{"compound": "orthorhombic Ga₂TaSbO₈", "space_group": "Cmmm", "method": "SevenNet-l3i5 (machine-learned potential)", "shear modulus (Hill average) [GPa]": 89.07, "Young's modulus (Hill average) [GPa]": 229.0, "Poisson's ratio (Hill average)": 0.286, "longitudinal speed of sound in a polycrystal [km/s]": 6.518, "transverse speed of sound in a polycrystal [km/s]": 3.570, "elastic Debye temperature [K]": 528.2}
{"compound": "monoclinic Ga₂Al₂P₃Sb", "space_group": "C2", "method": "GFN1-xTB (tight binding)", "shear modulus (Hill average) [GPa]": 34.46, "Young's modulus (Hill average) [GPa]": 88.78, "Poisson's ratio (Hill average)": 0.288, "Vickers hardness (empirical estimate) [GPa]": 5.203, "longitudinal speed of sound in a polycrystal [km/s]": 5.586, "transverse speed of sound in a polycrystal [km/s]": 3.046}
{"compound": "monoclinic CsKPdICl₃", "space_group": "Pm", "method": "HISS", "shear modulus (Hill average) [GPa]": 5.77, "Young's modulus (Hill average) [GPa]": 14.69, "highest zone-centre vibration of the computed cell [cm⁻¹]": 328.5, "energy of mixing from CsKPdCl4 and CsKPdI4 in the Pmmm structure [meV/atom]": 5.647, "Poisson's ratio (Hill average)": 0.273, "longitudinal speed of sound in a polycrystal [km/s]": 2.351}
{"compound": "trigonal Ba₂ZnF₆", "space_group": "P-3m1", "method": "DFT-PBEsol", "shear modulus (Hill average) [GPa]": 33.75, "Young's modulus (Hill average) [GPa]": 88.53, "elastic constant C11 [GPa]": 119.8, "elastic constant C12 [GPa]": 52.76, "elastic constant C13 [GPa]": 59.53}